DFT results

The Ta_Cu + N_i defect complex in Cu (Fm-3m, cubic) (periodic simulation cell of 108 sites) was studied in PBEsol on rescaled r²SCAN geometries (remark: not checked against measurements), where its Eb of the most stable configuration found (Eb > 0 for attraction) equals 1.289 eV.
Within RPBE on rescaled r²SCAN geometries, an interstitial oxygen atom paired with a substitutional phosphorus atom on the aluminum site in Al (Fm-3m, cubic) (separated by 3.18 Å, 2 host atoms adjacent to both, 4 Al around O, 108-site supercell) (remark: not checked against measurements; takes r2SCAN's k-mesh correction, which is too large for this functional) is found to have a binding energy of the complex (positive if association is favoured) of 0.117 eV.
Within r²SCAN+rVV10, Rh single atom on suspended monolayer h-BN containing a four-atom vacancy cluster (N + 3 nearest neighbours) (remark: this method missed its lab check) is found to have a depth of the deepest binding site below the free-atom energy (positive if bound) of 7.63 eV, a relative energy of the deepest site (zero: Rh atom in its bulk) of -1.84 eV and an energy change from an adatom on the pristine sheet to the most stable site of -6.63 eV.
Within HSE06+rVV10 on r²SCAN+rVV10 geometries, one W atom on free-standing monolayer graphene with a single-hexagon pore of six missing atoms (remark: the same calculation in r2SCAN+rVV10 missed its lab check) is found to have a depth of the deepest binding site below the free-atom energy (positive if bound) of 8.92 eV and an energy change from an adatom on the pristine sheet to the most stable site of -8.37 eV.
a single Rh atom on freestanding graphene with a four-atom vacancy (one C atom and its three neighbours missing) was studied in rev-vdW-DF2 on r²SCAN+rVV10 geometries (remark: the same calculation in r2SCAN+rVV10 missed its lab check), where its depth of the deepest binding site below the free-atom energy (positive if bound) equals 5.39 eV and its energy change from an adatom on the pristine sheet to the most stable site equals -3.62 eV.
Within r²SCAN+rVV10, one Cu atom on free-standing pristine monolayer 1H-MoS2, at 4% biaxial tension (remark: this method missed its lab check) is found to have a depth of the deepest binding site below the free-atom energy (positive if bound) of 2.26 eV, an energy at the penetration transition state, referenced to the free atom of 0.34 eV, a relative energy of the deepest site (zero: Cu atom in its bulk) of 1.88 eV and an energy of the penetration transition state referenced to bulk Cu of 4.48 eV.
Pt adatom on free-standing 1H-MoSe2 monolayer with a MoSe_6 vacancy, one Mo removed with all six nearest Se was studied in HSE06+rVV10 on r²SCAN+rVV10 geometries (remark: the same calculation in r2SCAN+rVV10 missed its lab check; the empty opening is metastable), where its depth of the deepest binding site below the free-atom energy (positive if bound) equals 6.48 eV and its energy change from an adatom on the pristine sheet to the most stable site equals -3.64 eV.
Within rev-vdW-DF2 on r²SCAN+rVV10 geometries, one Bi adatom on free-standing monolayer 1H-MoS2 with a 21.8° pentagon/heptagon tilt grain boundary (S-S bonded) (remark: the same calculation in r2SCAN+rVV10 missed its lab check) is found to have a depth of the deepest binding site below the free-atom energy (positive if bound) of 0.83 eV, an energy at the penetration transition state, referenced to the free atom of 1.48 eV, an energy change from an adatom on the pristine sheet to the most stable site of -0.43 eV and an energy at the through-sheet saddle point with respect to an adatom on the defect-free sheet of 1.88 eV.
Within PBEsol on rescaled r²SCAN geometries, the Mn_Co–Mn_Co defect pair in Co (Fm-3m, cubic) (periodic simulation cell of 108 sites) (remark: the same calculation in r2SCAN missed its lab check on indium's pairs in Cu and Ag) is found to have an Eb of the most stable configuration found (Eb > 0 for attraction) of -0.001 eV.